Calculations on K2CoBr6 [#166] with r²SCAN+U+rVV10 yield a Fermi-level DOS projected onto Co 3d orbitals (per eV per Co atom) of 0.16 and a Fermi-level DOS projected onto Br 4p orbitals (per eV per Br atom) of 0.68.